AlIn3Pt2 in Pn-3m, #224 / r2SCAN / net magnetic moment μ 0.00 Bohr magnetons per atom